- ordered AlP<sub>0.25</sub>As<sub>0.75</sub> [R3m], Se<sub>P</sub> center, 1 in every 4 substituted: WC (remark: doubtful) total spin moment m<sub>s</sub> of the cell 0.256 μB, largest on-site spin moment 0.008 μB
- tetragonal spinel zinc orthotitanate, Cu<sub>Zn</sub> center (4-fold site), 1 in every 8 substituted: PBE (remark: doubtful) total spin moment m<sub>s</sub> of the cell 1 μB, largest on-site spin moment 0.562 μB
- Mg<sub>2</sub>HfSiAs<sub>4</sub> [I-4], In<sub>Si</sub> center, 1 in every 4 substituted: HSE06 (remark: doubtful) total spin moment m<sub>s</sub> of the cell 1 μB
- LN (LiNbO<sub>3</sub>) [C2/m], Co<sub>Li</sub> center, 1 in every 6 substituted: PBE total spin moment m<sub>s</sub> of the cell 2 μB, largest on-site spin moment 2.058 μB
- orthorhombic tridymite (SiO2) [C2221], neutral Si vacancy, 36-atom cell: PBE total spin moment m<sub>s</sub> of the cell 2 μB, largest on-site spin moment 0.869 μB
- KNa2AsO4 [I-42m], Si substituting for As, 1 in 4: PBE total spin moment m<sub>s</sub> of the cell 1 μB, largest on-site spin moment 0.200 μB
- alpha-silicon nitride, Sb<sub>Si</sub> center (site 2 of 2), 1 in every 12 substituted: PBEsol total spin moment m<sub>s</sub> of the cell 0.998 μB, largest on-site spin moment 0.221 μB
- MoSSe, P<sub>S</sub> center in a sheet, doped with 12.5% phosphorus: PBE total spin moment m<sub>s</sub> of the cell 1 μB, largest on-site spin moment 0.132 μB
- ordered MoS<sub>1.25</sub>Se<sub>0.75</sub> [P3m1], Bi<sub>Mo</sub> center (site 1 of 4), 1 in every 12 substituted: vdW-DF (remark: doubtful) total spin moment m<sub>s</sub> of the cell 0.478 μB, largest on-site spin moment 0.198 μB
- TbYFe<sub>4</sub> [F-43m], Zr<sub>Y</sub> center, 1 in every 4 substituted: PBEsol total spin moment m<sub>s</sub> of the cell 48.19 μB, largest on-site spin moment 5.706 μB
- ordered Al<sub>0.5</sub>Ga<sub>1.5</sub>O<sub>3</sub> [Cm], neutral Va<sub>Ga</sub> center (site 3 of 3), 30 atoms/cell: PBEsol total spin moment m<sub>s</sub> of the cell 2.999 μB, largest on-site spin moment 0.563 μB
- manganese monoxide (MnO) [R-3m], neutral Va<sub>O</sub> center, 28 atoms/cell: r2SCAN+rVV10 total spin moment m<sub>s</sub> of the cell 0.000 μB, largest on-site spin moment 4.159 μB
- LaYAl<sub>2</sub>O<sub>6</sub> [R32], neutral Va<sub>Al</sub> center, 40 atoms/cell: LDA total spin moment m<sub>s</sub> of the cell 2.967 μB, largest on-site spin moment 0.318 μB
- lanthanum oxyiodide (LaOI) [P4/nmm], neutral Va<sub>I</sub> center, 24 atoms/cell: PBE+D3(BJ) total spin moment m<sub>s</sub> of the cell 0.998 μB, largest on-site spin moment 0.053 μB
- ordered MoS<sub>0.5</sub>SeTe<sub>0.5</sub> [P3m1], neutral Mo<sub>S</sub> center, 24 atoms/cell: rev-vdW-DF2 total spin moment m<sub>s</sub> of the cell 2 μB, largest on-site spin moment 1.566 μB
- zircon-type yttrium orthovanadate, Cd<sub>Y</sub> center, doped with 16.7% cadmium: PBEsol (remark: doubtful: the moment doesn't fit the electron count, so bands are partly filled on this k-mesh) total spin moment m<sub>s</sub> of the cell 0.802 μB, largest on-site spin moment 0.062 μB
- SnSiO4 [Cmmm], neutral Sn vacancy, under +1% of biaxial strain in the (001) plane ({001} on the underlying tetragonal axes), 24-atom cell: RPBE (remark: doubtful: the moment doesn't fit the electron count, so bands are partly filled on this k-mesh) total spin moment m<sub>s</sub> of the cell 1.589 μB, largest on-site spin moment 0.256 μB
- Ga5AlN3P3 [P3m1], neutral Ga vacancy (site 5 of 5), 48-atom cell: r2SCAN+D3(BJ) (remark: doubtful: the moment doesn't fit the electron count, so bands are partly filled on this k-mesh) total spin moment m<sub>s</sub> of the cell 1.514 μB, largest on-site spin moment 0.366 μB
- ZnTlGaO4 [R3m], N substituting for O (next to 1 Ga), 1 in 16: PBE+D4 total spin moment m<sub>s</sub> of the cell 1 μB, largest on-site spin moment 0.558 μB
- YScAl<sub>4</sub>N<sub>6</sub> [Cm], O<sub>N</sub> center (site 2 of 4), 1 in every 18 substituted: PBE (remark: doubtful) total spin moment m<sub>s</sub> of the cell 0.333 μB, largest on-site spin moment 0.100 μB
- double perovskite CoO₆ReSr₂, Y_Sr, 10% Y: BLYP (remark: doubtful) total spin moment m<sub>s</sub> of the cell 9 μB, largest on-site spin moment 2.312 μB
- TaNbO<sub>5</sub> [P1], Mo<sub>Nb</sub> center, 1 in every 4 substituted: HSE06@PBE (remark: doubtful) total spin moment m<sub>s</sub> of the cell 1 μB
- Ga<sub>2</sub>ScN<sub>3</sub> [P6<sub>3</sub>mc], neutral F<sub>i</sub> center, 48 atoms/cell: r2SCAN+D3(BJ)-ATM (remark: doubtful: the moment doesn't fit the electron count, so bands are partly filled on this k-mesh) total spin moment m<sub>s</sub> of the cell 0.623 μB, largest on-site spin moment 0.056 μB
- wurtzite gallium(III) nitride, neutral Va<sub>Ga</sub> center, 36 atoms/cell: LDA (remark: doubtful: the moment doesn't fit the electron count, so bands are partly filled on this k-mesh) total spin moment m<sub>s</sub> of the cell 2.861 μB, largest on-site spin moment 0.233 μB
- RbLuSe<sub>2</sub> [R-3m], Ba<sub>Rb</sub> center, 1 in every 7 substituted: HSEsol (remark: doubtful) total spin moment m<sub>s</sub> of the cell 1 μB
- cotunnite-type calcium hydride, La<sub>Ca</sub> center, 1 in every 8 substituted: HSEsol (remark: doubtful) total spin moment m<sub>s</sub> of the cell 0.500 μB, largest on-site spin moment 0.095 μB
- GaP [R-3m], neutral P interstitial, 28-atom cell: r2SCAN total spin moment m<sub>s</sub> of the cell 1 μB, largest on-site spin moment 0.164 μB
- Rb2MnS2 [Ibam], Au substituting for Mn, 1 in 6: PW91 (remark: not the ground state) total spin moment m<sub>s</sub> of the cell 24 μB, largest on-site spin moment 4.281 μB
- ordered Hf<sub>0.25</sub>Zr<sub>0.25</sub>Ti<sub>0.5</sub>O<sub>2</sub> [I-4], neutral Va<sub>Ti</sub> center (site 1 of 2), 24 atoms/cell: PBE total spin moment m<sub>s</sub> of the cell 4 μB, largest on-site spin moment 0.626 μB
- elpasolite Rb<sub>2</sub>NaYF<sub>6</sub> [Fm-3m], Zr<sub>Y</sub> center, 1 in every 4 substituted: PBEsol total spin moment m<sub>s</sub> of the cell 0.947 μB, largest on-site spin moment 0.370 μB
- ScCu<sub>2</sub>InO<sub>4</sub> [P-3m1], N<sub>O</sub> center (site 2 of 2), doped with 25% nitrogen: LDA (remark: doubtful: the moment doesn't fit the electron count, so bands are partly filled on this k-mesh) total spin moment m<sub>s</sub> of the cell 0.713 μB, largest on-site spin moment 0.306 μB
- ordered GaTe<sub>0.25</sub>Se<sub>0.5</sub>S<sub>0.25</sub> [P3m1], neutral Te<sub>Ga</sub> center (site 2 of 4), 32 atoms/cell: PBE+D3(BJ) total spin moment m<sub>s</sub> of the cell 1 μB, largest on-site spin moment 0.196 μB